Computed values

Formula & Symmetry & System & experimental value & Method & Calculated bandgap [eV] \\
\hline
RbCdIrH6 & F-43m & - & - & HSE06 & 3.97 \\
Lu$_{2}$TeS & R3m, No. 160 & - & - & HSE06 & 0.00 \\
GaAl$_{2}$P$_{2}$As & P3m1, No. 156 & at 1.5 GPa & - & mTASK & 2.51 \\
FeCoNi$_{2}$ & P4/mmm, No. 123 & +2% (001) biaxial strain, out-of-plane dimension fixed & - & PBEsol & 0.00 \\
YSc2In3S6 & C2/m & - & - & B1WC & 1.24 \\
indium phosphate & Cmmm, No. 65 & shear strain of +5.4% between the [010] and [100] directions & unstrained InPO4 (Cmcm): band gap 3.8 eV & SCAN & 1.91 \\
Al2Tl2TeSe3 & P3m1 & - & - & HSEsol & 0.00 \\
Na$_{3}$Pd & I4/mmm, No. 139 & - & - & HSE06 & 0.00 \\
HfVPtS6 & P3m1 & on the lattice of HfNbPtS6 & - & OFR2 & 0.00 \\
BiSb$_{3}$S$_{6}$ & Cm, No. 8 & - & - & HISS & 1.31 \\
In$_{2}$SnI$_{4}$ & C2/m, No. 12 & at 0.5 GPa & - & HSE06 & 1.49 \\
La2PSe & R-3m & - & - & HSE06 & 0.00 \\
MgIn$_{4}$As$_{4}$Se & R3m, No. 160 & - & - & HSE06 & 0.46 \\
TiSi$_{5}$C$_{6}$ & R3, No. 146 & - & - & LDA & 1.52 \\
Zn$_{6}$HgSe$_{3}$Te$_{4}$ & R3m, No. 160 & - & - & HSE06 & 0.62 \\
lanthanum indate & P6$_{3}$/mmc, No. 194 & ε = -3% along [11$\bar{2}$0], all other strain components zero & - & DD-PBE0 & 4.37 \\